First-principles data

Q: What does r²SCAN give for Nb16CuPt (Cmmm) (+2.4% biaxial strain in the (010) plane)?
A: The maximum first-shell Pt–neighbour separation r_max is 2.864 Å and the strain component in the direction normal to (010) is -2.849 %.

Q: What does r²SCAN give for B19 VPt (Pmma)?
A: The maximum first-shell Pt–neighbour separation r_max is 2.788 Å.

Task: estimate the r²SCAN result for Co3Ni2PdPt2 (Pmmm) (uniaxial [001] strain of +2.4%).
Answer: maximum first-shell Pt–neighbour separation r_max 2.725 Å and average strain perpendicular to the loading direction -0.792 %

Task: estimate the GGA-PBEsol result for CrNiPdPt (P2/m) (+1.6% (010) biaxial strain).
Answer: maximum first-shell Pt–neighbour separation r_max 2.709 Å and strain component in the direction normal to (010) -1.154 %

Q: What does GGA-PBEsol give for Fe4Ni3Pt (C2) (uniaxial [100] strain of +3%)?
A: The maximum first-shell Pt–neighbour separation r_max is 2.610 Å and the average strain perpendicular to the loading direction is -0.935 %.

Q: What does r²SCAN give for Al4Pt2TiW (Pmm2) (-3% (001) biaxial strain)?
A: The maximum first-shell Pt–neighbour separation r_max is 2.893 Å and the strain component in the direction normal to (001) is 2.640 %.

Q: What does GGA-PBEsol give for FeMnNiPt (Pmmm)?
A: The maximum first-shell Pt–neighbour separation r_max is 2.602 Å.

Q: What does r²SCAN give for AgAuGa4Pt2 (Pm) (-1% (010) biaxial strain)?
A: The maximum first-shell Pt–neighbour separation r_max is 2.594 Å and the strain component in the direction normal to (010) is 1.485 %.